Computed values

Ba3V2S8 (R-3m, rhombohedral), p-type carriers
functional: HSE06 + SOC
thermopower at 900 K for a doping level of 1e+18 cm⁻³: 701 μV/K
thermopower at 900 K for a doping level of 1e+19 cm⁻³: 503 μV/K
thermopower at 900 K for a doping level of 1e+20 cm⁻³: 311 μV/K
thermopower at 900 K for a doping level of 1e+21 cm⁻³: 151 μV/K

Mg2SnF6 (P-31m, trigonal), conduction-band electrons
functional: r2SCAN + SOC
thermopower at 900 K for a doping level of 1e+18 cm⁻³: -739 μV/K
thermopower at 900 K for a doping level of 1e+19 cm⁻³: -541 μV/K
thermopower at 900 K for a doping level of 1e+20 cm⁻³: -345 μV/K
thermopower at 900 K for a doping level of 1e+21 cm⁻³: -162 μV/K

Ag4Hg3Sn2Se9 (P1), holes
functional: r2SCAN + SOC
remark: The undoped crystal's own electrons and holes change the coefficient by 10 μV/K or more up to 10¹⁸ per cm³ at 600 K and up to 10¹⁹ at 900 K, and the second set's often at heavier doping and lower temperature too. Those values, of which some even have their sign reversed, hang on the gap, and on giving electrons and holes the same relaxation time. r2SCAN usually makes a gap too narrow. HSE06 gives these bands a gap of 0.95 eV
thermopower at 900 K for a doping level of 1e+18 cm⁻³: -237 μV/K
thermopower at 900 K for a doping level of 1e+19 cm⁻³: 188 μV/K
thermopower at 900 K for a doping level of 1e+20 cm⁻³: 323 μV/K
thermopower at 900 K for a doping level of 1e+21 cm⁻³: 152 μV/K

potassium tetrabromozincate (P21, monoclinic), p-type carriers
functional: HSE06 + SOC
thermopower at 900 K for a doping level of 1e+18 cm⁻³: 732 μV/K
thermopower at 900 K for a doping level of 1e+19 cm⁻³: 534 μV/K
thermopower at 900 K for a doping level of 1e+20 cm⁻³: 337 μV/K
thermopower at 900 K for a doping level of 1e+21 cm⁻³: 149 μV/K

stannite Ag2CdSnS4, p-type carriers
functional: r2SCAN + SOC
remark: The undoped crystal's own electrons and holes change the coefficient by 10 μV/K or more up to 10¹⁸ per cm³ at 600 K and up to 10¹⁹ at 900 K, and the second set's often at heavier doping and lower temperature too. Those values, of which some even have their sign reversed, hang on the gap, and on giving electrons and holes the same relaxation time. r2SCAN usually makes a gap too narrow. HSE06 gives these bands a gap of 1.31 eV
thermopower at 900 K for a doping level of 1e+18 cm⁻³: -107 μV/K
thermopower at 900 K for a doping level of 1e+19 cm⁻³: 485 μV/K
thermopower at 900 K for a doping level of 1e+20 cm⁻³: 353 μV/K
thermopower at 900 K for a doping level of 1e+21 cm⁻³: 177 μV/K

silver aluminum diselenide (P42/m, tetragonal), conduction-band electrons
functional: HSE06 + SOC
thermopower at 900 K for a doping level of 1e+18 cm⁻³: -587 μV/K
thermopower at 900 K for a doping level of 1e+19 cm⁻³: -390 μV/K
thermopower at 900 K for a doping level of 1e+20 cm⁻³: -208 μV/K
thermopower at 900 K for a doping level of 1e+21 cm⁻³: -119 μV/K

BaCuAs (P-6m2, hexagonal), conduction-band electrons
functional: HSE06 + SOC
thermopower at 900 K for a doping level of 1e+18 cm⁻³: 173 μV/K
thermopower at 900 K for a doping level of 1e+19 cm⁻³: -21 μV/K
thermopower at 900 K for a doping level of 1e+20 cm⁻³: -420 μV/K
thermopower at 900 K for a doping level of 1e+21 cm⁻³: -248 μV/K

PbTi(PO4)2 (C2/c, monoclinic), p-type carriers
functional: HSE06 + SOC
thermopower at 900 K for a doping level of 1e+18 cm⁻³: 796 μV/K
thermopower at 900 K for a doping level of 1e+19 cm⁻³: 598 μV/K
thermopower at 900 K for a doping level of 1e+20 cm⁻³: 399 μV/K
thermopower at 900 K for a doping level of 1e+21 cm⁻³: 196 μV/K

rubidium pentahydrogen diphosphate (C2/c, monoclinic), p-type carriers
functional: HSE06 + SOC
remark: The holes are so heavy that they may hop rather than move in bands, which the calculation assumes
thermopower at 900 K for a doping level of 1e+18 cm⁻³: 881 μV/K
thermopower at 900 K for a doping level of 1e+19 cm⁻³: 683 μV/K
thermopower at 900 K for a doping level of 1e+20 cm⁻³: 484 μV/K
thermopower at 900 K for a doping level of 1e+21 cm⁻³: 285 μV/K

InGeTaO6 (P-31c), electrons
functional: HSE06 + SOC
thermopower at 900 K for a doping level of 1e+18 cm⁻³: -567 μV/K
thermopower at 900 K for a doping level of 1e+19 cm⁻³: -373 μV/K
thermopower at 900 K for a doping level of 1e+20 cm⁻³: -208 μV/K
thermopower at 900 K for a doping level of 1e+21 cm⁻³: -119 μV/K

tantalum oxynitride (C2/m, monoclinic), conduction-band electrons
functional: HSE06 + SOC
thermopower at 900 K for a doping level of 1e+18 cm⁻³: -737 μV/K
thermopower at 900 K for a doping level of 1e+19 cm⁻³: -539 μV/K
thermopower at 900 K for a doping level of 1e+20 cm⁻³: -342 μV/K
thermopower at 900 K for a doping level of 1e+21 cm⁻³: -153 μV/K

rubidium niobate (P-1, triclinic), conduction-band electrons
functional: r2SCAN + SOC
remark: The electrons are so heavy that they may hop rather than move in bands, which the calculation assumes
thermopower at 900 K for a doping level of 1e+18 cm⁻³: -790 μV/K
thermopower at 900 K for a doping level of 1e+19 cm⁻³: -592 μV/K
thermopower at 900 K for a doping level of 1e+20 cm⁻³: -394 μV/K
thermopower at 900 K for a doping level of 1e+21 cm⁻³: -195 μV/K

InTe (R3m), electrons
functional: r2SCAN + SOC
remark: The undoped crystal's own electrons and holes change the coefficient by 10 μV/K or more up to 10¹⁸ per cm³ at 900 K, and the second set's often at heavier doping and lower temperature too. Those values hang on the gap, and on giving electrons and holes the same relaxation time. r2SCAN usually makes a gap too narrow. HSE06 gives these bands a gap of 0.90 eV
thermopower at 900 K for a doping level of 1e+18 cm⁻³: -292 μV/K
thermopower at 900 K for a doping level of 1e+19 cm⁻³: -396 μV/K
thermopower at 900 K for a doping level of 1e+20 cm⁻³: -216 μV/K
thermopower at 900 K for a doping level of 1e+21 cm⁻³: -85 μV/K

BaSF (C2/m), holes
functional: r2SCAN + SOC
thermopower at 900 K for a doping level of 1e+18 cm⁻³: 805 μV/K
thermopower at 900 K for a doping level of 1e+19 cm⁻³: 606 μV/K
thermopower at 900 K for a doping level of 1e+20 cm⁻³: 408 μV/K
thermopower at 900 K for a doping level of 1e+21 cm⁻³: 206 μV/K

MgTiTeO6 (P-31c), electrons
functional: r2SCAN + SOC
thermopower at 900 K for a doping level of 1e+18 cm⁻³: -717 μV/K
thermopower at 900 K for a doping level of 1e+19 cm⁻³: -519 μV/K
thermopower at 900 K for a doping level of 1e+20 cm⁻³: -324 μV/K
thermopower at 900 K for a doping level of 1e+21 cm⁻³: -151 μV/K

thorium nitride chloride (P4/nmm, tetragonal), conduction-band electrons
functional: r2SCAN + SOC
thermopower at 900 K for a doping level of 1e+18 cm⁻³: -594 μV/K
thermopower at 900 K for a doping level of 1e+19 cm⁻³: -397 μV/K
thermopower at 900 K for a doping level of 1e+20 cm⁻³: -207 μV/K
thermopower at 900 K for a doping level of 1e+21 cm⁻³: -61 μV/K

AgCu2SbS4 (I-42m), holes
functional: r2SCAN + SOC
remark: The undoped crystal's own electrons and holes change the coefficient by 10 μV/K or more up to 10¹⁹ per cm³ at 300 K, up to 10²⁰ at 600 K and up to 10²⁰ at 900 K, and the second set's often at heavier doping and lower temperature too. Those values, of which some even have their sign reversed, hang on the gap, and on giving electrons and holes the same relaxation time. r2SCAN usually makes a gap too narrow. HSE06 gives these bands a gap of 0.72 eV
thermopower at 900 K for a doping level of 1e+18 cm⁻³: -4 μV/K
thermopower at 900 K for a doping level of 1e+19 cm⁻³: 18 μV/K
thermopower at 900 K for a doping level of 1e+20 cm⁻³: 185 μV/K
thermopower at 900 K for a doping level of 1e+21 cm⁻³: 163 μV/K

Nb2Rh2GaSb (I-42d, tetragonal), conduction-band electrons
functional: HSE06 + SOC
thermopower at 900 K for a doping level of 1e+18 cm⁻³: -521 μV/K
thermopower at 900 K for a doping level of 1e+19 cm⁻³: -399 μV/K
thermopower at 900 K for a doping level of 1e+20 cm⁻³: -212 μV/K
thermopower at 900 K for a doping level of 1e+21 cm⁻³: -70 μV/K

Ag2HgGeSe2S2 (Fmm2, orthorhombic), conduction-band electrons
functional: r2SCAN + SOC
remark: The undoped crystal's own electrons and holes change the coefficient by 10 μV/K or more up to 10¹⁸ per cm³ at 600 K and up to 10¹⁹ at 900 K, and the second set's often at heavier doping and lower temperature too. Those values hang on the gap, and on giving electrons and holes the same relaxation time. r2SCAN usually makes a gap too narrow. HSE06 gives these bands a gap of 0.82 eV
thermopower at 900 K for a doping level of 1e+18 cm⁻³: -99 μV/K
thermopower at 900 K for a doping level of 1e+19 cm⁻³: -121 μV/K
thermopower at 900 K for a doping level of 1e+20 cm⁻³: -83 μV/K

CaSeO4·2H2O (C2/c), electrons
functional: r2SCAN + SOC
thermopower at 900 K for a doping level of 1e+18 cm⁻³: -581 μV/K
thermopower at 900 K for a doping level of 1e+19 cm⁻³: -384 μV/K
thermopower at 900 K for a doping level of 1e+20 cm⁻³: -195 μV/K
thermopower at 900 K for a doping level of 1e+21 cm⁻³: -55 μV/K

Sr5Sn2P6 (Pbam), electrons
functional: HSE06 + SOC
thermopower at 900 K for a doping level of 1e+18 cm⁻³: -507 μV/K
thermopower at 900 K for a doping level of 1e+19 cm⁻³: -325 μV/K
thermopower at 900 K for a doping level of 1e+20 cm⁻³: -166 μV/K

antiperovskite Mg3AsN, p-type carriers
functional: HSE06 + SOC
thermopower at 900 K for a doping level of 1e+18 cm⁻³: 640 μV/K
thermopower at 900 K for a doping level of 1e+19 cm⁻³: 442 μV/K
thermopower at 900 K for a doping level of 1e+20 cm⁻³: 257 μV/K
thermopower at 900 K for a doping level of 1e+21 cm⁻³: 133 μV/K

TbAuGe (P63mc), holes
functional: r2SCAN + SOC
remark: The undoped crystal's own electrons and holes change the coefficient by 10 μV/K or more up to 10²⁰ per cm³ at 300 K, up to 10²⁰ at 600 K and up to 10²⁰ at 900 K, and the second set's often at heavier doping and lower temperature too. Those values, of which some even have their sign reversed, hang on the overlap, and on giving electrons and holes the same relaxation time. r2SCAN can close a real gap. In the DFT code and without spin-orbit coupling, HSE06 gives these bands no gap
thermopower at 900 K for a doping level of 1e+18 cm⁻³: -13 μV/K
thermopower at 900 K for a doping level of 1e+19 cm⁻³: -12 μV/K
thermopower at 900 K for a doping level of 1e+20 cm⁻³: -2 μV/K
thermopower at 900 K for a doping level of 1e+21 cm⁻³: 44 μV/K

barium metavanadate (C2/m, monoclinic), p-type carriers
functional: r2SCAN + SOC
remark: The holes are so heavy that they may hop rather than move in bands, which the calculation assumes
thermopower at 900 K for a doping level of 1e+18 cm⁻³: 895 μV/K
thermopower at 900 K for a doping level of 1e+19 cm⁻³: 697 μV/K
thermopower at 900 K for a doping level of 1e+20 cm⁻³: 499 μV/K
thermopower at 900 K for a doping level of 1e+21 cm⁻³: 300 μV/K